First-principles data

DFT-r2SCAN predicts that KNa3FeH6 (space group R-3m) has a formation energy of -0.20 eV/atom. r2SCAN+U+rVV10 gives triclinic RbGe2VCl8 (space group P-1) a formation energy of -1.31 eV/atom. DFT-r2SCAN gives tetragonal Mg3NbPd12 (space group P4/mmm) a formation energy of -0.48 eV/atom. r2SCAN+rVV10 gives triclinic C19H38O7 (space group P1) a formation energy of -0.39 eV/atom. r2SCAN+rVV10 predicts that Cs2Y2PuS6 (space group C2/m) has a formation energy of -2.08 eV/atom. DFT-r2SCAN predicts that YZrTaN3 (space group P21/m) has a formation energy of -1.72 eV/atom. DFT-r2SCAN predicts that cubic Fr2TlEuF6 (space group Fm-3m) has a formation energy of -3.11 eV/atom. r2SCAN+U+rVV10 predicts that triclinic In2CrTiF8 (space group P-1) has a formation energy of -2.87 eV/atom. DFT-r2SCAN gives Sc2Pd3Cu4 (space group C2/m) a formation energy of -0.46 eV/atom. r2SCAN+rVV10 gives rhombohedral Li2TlLaBr6 (space group R3) a formation energy of -1.75 eV/atom. DFT-r2SCAN gives cubic Co3MnSe4 (space group P-43m) a formation energy of -0.40 eV/atom. r2SCAN+rVV10 gives monoclinic BiTiO3Cl (space group C2/m) a formation energy of -2.40 eV/atom. DFT-r2SCAN gives tetragonal MgAu4Zn3 (space group P4/mmm) a formation energy of -0.32 eV/atom. r2SCAN+rVV10 gives triclinic C12H4Cl3O5S5 (space group P-1) a formation energy of -0.18 eV/atom. DFT-r2SCAN gives monoclinic Ti2Nb3Al4 (space group C2/m) a formation energy of -0.37 eV/atom. r2SCAN+rVV10 predicts that MnFeTe4 (space group C2/m) has a formation energy of -0.21 eV/atom. r2SCAN+U predicts that Na4Y3MoO8 (space group R-3m) has a formation energy of -2.81 eV/atom. r2SCAN+rVV10 predicts that orthorhombic Ba2BePuS5 (space group Cmc2_1) has a formation energy of -1.95 eV/atom. r2SCAN+rVV10 gives monoclinic La2HgS4 (space group C2/m) a formation energy of -1.84 eV/atom. DFT-r2SCAN gives Ti2Al (space group P63/mmc) a formation energy of -0.34 eV/atom. DFT-r2SCAN predicts that orthorhombic Ba2Pt5Ga4 (space group Fmmm) has a formation energy of -0.88 eV/atom. DFT-r2SCAN predicts that Y2Co2Cu (space group C2/c) has a formation energy of -0.06 eV/atom. DFT-r2SCAN predicts that tetragonal FePd9Te2 (space group P4/mmm) has a formation energy of -0.16 eV/atom. DFT-r2SCAN predicts that BaSrAg2S2F2 (space group P4mm) has a formation energy of -2.27 eV/atom. r2SCAN+rVV10 gives monoclinic C16H12Cl2O3 (space group Cc) a formation energy of -0.20 eV/atom. r2SCAN+rVV10 gives monoclinic Cs2PbCu2Cl6 (space group C2/m) a formation energy of -1.48 eV/atom. r2SCAN+rVV10 gives K2NaAs (space group P63/mmc) a formation energy of -0.52 eV/atom. r2SCAN+rVV10 predicts that triclinic GaC4N2H4I3 (space group P-1) has a formation energy of -0.16 eV/atom. DFT-r2SCAN predicts that monoclinic LaTm3S6 (space group P2_1/m) has a formation energy of -2.46 eV/atom. DFT-r2SCAN predicts that Ba4MgZn (space group P4/mmm) has a formation energy of -0.09 eV/atom. DFT-r2SCAN gives monoclinic IrWO6 (space group P2_1/c) a formation energy of -1.40 eV/atom. DFT-r2SCAN gives orthorhombic SrCu2SiSe4 (space group I222) a formation energy of -0.84 eV/atom.